hybrid DFT (HSE06) run on three-coordinated vacancy in HfO₂ (Δμ(O) = −2.1 eV) (remark: Fermi level 2 eV below the conduction edge) finished: formation energy = 4.13 eV